First-principles data

| Compound | Symmetry | System | Theory | Remark | Result | expt. |
|---|---|---|---|---|---|---|
| CrMnAs | P4/nmm, No. 129 | - | vdW-DF2 | doubtful | density of states within about 0.2 eV of the Fermi level 1.169 states/eV per atom; spin polarisation near the Fermi level 4.03 %; largest spin moment on one atom 2.182 μB; magnetocrystalline anisotropy (positive for an easy axis) -0.066 meV/atom; magnetocrystalline anisotropy per volume (positive for an easy axis) -0.812 MJ/m³; orbital moment of the most magnetic element 0.017 μB | CrMnAs (Cu2Sb type, P4/nmm): ordered moment = 3.14 μB (for Mn, M(II) site, mainly Mn) |
| zinc-blende InSb | F-43m, No. 216 | +0.8% (110) biaxial strain | r2SCAN | - | energy relative to the unstrained cell 1.116 meV/atom; mean in-plane stress, positive in tension 0.657 GPa | - |
| Ta2SiGe | Pmmm | - | PET-OMAD-S (machine-learned potential) | - | bulk modulus 176 GPa | - |
| La4NiPt3Sn2 | Cm, No. 8 | +2% (010) biaxial strain | r2SCAN | - | reflectance at 589 nm 50.31 %; refractive index at 589 nm 3.002; extinction coefficient at 589 nm 2.855; refractive index at 193 nm 1.185; extinction coefficient at 193 nm 2.102 | - |
| BaRuNi3O8 | R-3m, No. 166 | - | HSE06 | - | net magnetic moment 0.46 μB per atom | - |
| Cd2FeHgTe4 | Pmm2, No. 25 | - | HSE06 | - | longest distance from Hg to its first shell of neighbours 2.838 Å | - |
| Ta2AuNiCu2In2 | P-4m2, No. 115 | - | SevenNet-l3i5 (machine-learned potential) | doubtful: it relaxed to a cell whose proportions differ from the given one's by over 8% | volume 16.0 Å³ per atom | - |
| VTeS | P2/m, No. 10 | ferromagnetic (001) sheets with alternating magnetization | r2SCAN+D3(BJ) | - | volume 21.4 Å³ per atom | - |
| NbRuFeIn | F-43m, No. 216 | - | PET-OMat-S (machine-learned potential) | - | shear modulus (Hill average) 84.26 GPa; Young's modulus (Hill average) 220.8 GPa; elastic constant C11 291.4 GPa; elastic constant C12 145.4 GPa; elastic constant C44 92.75 GPa; Poisson's ratio (Hill average) 0.310 | - |
| C5H10N2O7P2 | P-1, No. 2 | under an applied pressure of 6 GPa | r2SCAN+D3(BJ) | - | hole mass (harmonic mean over directions) 2.846 m_e | - |
| TaMnPd6 | P4/mmm, No. 123 | - | rVV10 | - | density of states within about 0.2 eV of the Fermi level 0.328 states/eV per atom; spin polarisation near the Fermi level 32.33 %; shear modulus (Hill average) 79.79 GPa; Young's modulus (Hill average) 207.6 GPa; elastic constant C11 289.4 GPa; elastic constant C12 86.83 GPa | - |
| RuNi5Cu2 | P-6m2 | - | PBEsol | - | density 9.709 g/cm³; mean distance to the nearest neighbour 2.465 Å; lattice constant a 2.510 Å; lattice constant c 16.35 Å; mean distance from the Ni site to its 12 nearest neighbours 2.482 Å | - |
| half-Heusler MnPtSn | F-43m, No. 216 | - | r2SCAN | - | formation energy -0.56 eV per atom | - |
| W2Au10Zn3Pd | Amm2, No. 38 | -1% (001) biaxial strain | r2SCAN | - | density of states within about 0.4 eV of the Fermi level 0.445 states/eV per atom; energy relative to the unstrained cell 1.418 meV/atom; mean in-plane stress, positive in tension -1.372 GPa | - |
| MgRh5P | P4/mmm, No. 123 | - | SevenNet-l3i5 (machine-learned potential) | without LO-TO splitting | highest zone-center phonon frequency 301 cm⁻¹ | - |
| ordered Mo0.5W0.5S3 | P4mm, No. 99 | - | PET-OMAD-S (machine-learned potential) | - | volume 28.4 Å³ per atom | - |
| Hf2Ge | I4/mcm, No. 140 | +1.5% [110] uniaxial strain | vdW-DF3-opt1 | - | volume 18.9 Å³ per atom | - |
| SmAuO2 | R-3m, No. 166 | - | PBEsol | - | net magnetic moment 1.25 μB per atom | - |
| CoAg6Al | P4/mmm | - | TM | - | net magnetic moment 0.00 μB per atom | - |
| Mn2P | P6_3/mmc, No. 194 | - | HISS | - | bulk modulus 246 GPa | - |
| K2TiN2 | P-3m1, No. 164 | - | rev-vdW-DF2 | - | volume 18.2 Å³ per atom | - |
| BaCaCuZn4Ge3 | P-4m2, No. 115 | -3% (001) biaxial strain | PBEsol | - | computed band gap 0.00 eV | - |
| Ge2H6O2Se | Cmcm, No. 63 | lattice fixed to that of Ge2H6O2S | rVV10 | - | mean electron effective mass 0.50 electron masses | - |
| VRh | P4/mmm | +1% uniaxial strain along [100] | HSE06 | - | density of states within about 0.2 eV of the Fermi level 0.784 states/eV per atom; mean Fermi velocity 5.894 10⁵ m/s; energy relative to the unstrained cell 1.556 meV/atom; uniaxial stress, positive in tension 3.498 GPa | - |